First-principles data

non-SCC DFTB (tight binding) predicts that the (001) facet of rutile-type silicon(IV) oxide (5.3 Å film) has a specific surface energy of 0.40 J/m^2. Experiment gives SiO2 (amorphous) a mean surface energy of 0.259 J/m² (296 K, heat of solution).